* ordered SrZr₀.₅Ti₀.₅O₃ in I4/m, (100) slab, d_slab = 8.4 Å: GGA-PBEsol computed band gap 2.97 eV